DFT results

NH4PbI3 in Pnma
functional: r2SCAN+rVV10
total magnetic moment per atom: 0.00 μ_B/atom

BaCdCl4 in P4/nbm
functional: r2SCAN+rVV10
volumetric mass density: 3.74 g/cm3
E_compound − E_competing phases: 32 meV atom⁻¹
cohesive energy (E_coh): 3.66 eV/atom

GaAl2As3 in Cc, neutral Ga vacancy defect (VGa), gallium chemical potential at its upper limit
functional: r2SCAN
formation energy: 4.16 eV

pyrite-type CdSe2 in Pa-3
functional: r2SCAN
shear modulus μ: 21 GPa
E: 57 GPa

C3A in R-3
functional: r2SCAN
volumetric mass density: 2.97 g/cm3
E_compound − E_competing phases: 74 meV atom⁻¹
cohesive energy (E_coh): 5.99 eV/atom
observed: Ca3Al2O6 (cubic, Pa-3): density 3.06 g/cm³

Zn(SH)Br in P63mc
functional: r2SCAN+rVV10
total magnetic moment per atom: 0.00 μ_B/atom

Th2Zn2In in Cmmm
functional: r2SCAN
total magnetic moment per atom: 0.00 μ_B/atom

tricalcium tungstate in P21/c, (0 0 1) surface plane
functional: G0W0 from r2SCAN, with the vacuum from r2SCAN
remark: from the mean of two faces 1.0 eV apart; about 0.8 eV more on a face of like energy
G0W0 electron affinity: 1.65 eV
IP (G0W0, most stable surface): 6.94 eV

La3SnO2 in I4/mmm, (0 0 1) surface plane
functional: r2SCAN
r²SCAN adsorption energy E_ads of molecularly adsorbed N2: -1.37 eV

In4HfSe8 in R3m
functional: r2SCAN+rVV10
formation energy: -0.85 eV/atom

Y3GaS6 in Cmc21
functional: r2SCAN
formation energy: -2.02 eV/atom

K2B4O5(OH)4·H2O in P-1, (1 -1 0) surface plane
functional: r2SCAN
γ_surf: 0.28 J m⁻²

ordered CuIn0.5Al0.5Se0.5S1.5 in P1
functional: derived from a search for surface states (r2SCAN)
remark: may differ on a face or cut of like energy
surface-to-bulk band gap ratio (semilocal DFT): 100 %

ScTe5 in Cmcm
functional: HSE06
formation energy: -0.55 eV/atom

CaLa2GeO6 in P21/c
functional: r2SCAN
computed band gap: 4.89 eV

ErNb2Fe9 in R-3m
functional: r2SCAN
remark: 4f moments left out
total magnetic moment per atom: 1.52 μ_B/atom